First-principles data

* La3RhCu2In3 (P-62m): r²SCAN Vzz at the Cu nucleus 5.99 ×10²¹ V/m², Cu quadrupolar asymmetry parameter ηQ 0.00, Cu quadrupolar coupling magnitude 31.9 MHz, highest-frequency Cu NQR line 15.9 MHz, Vzz at the In nucleus -4.84 ×10²¹ V/m², In quadrupolar asymmetry parameter ηQ 0.67
* CrRhTe4 (P2/m): r²SCAN+rVV10 Vzz at the Cr nucleus -0.34 ×10²¹ V/m², Cr quadrupolar asymmetry parameter ηQ 0.91, Cr quadrupolar coupling magnitude 1.24 MHz, highest-frequency Cr NQR line 0.702 MHz, Vzz at the Rh nucleus 0.98 ×10²¹ V/m², Rh quadrupolar asymmetry parameter ηQ 0.82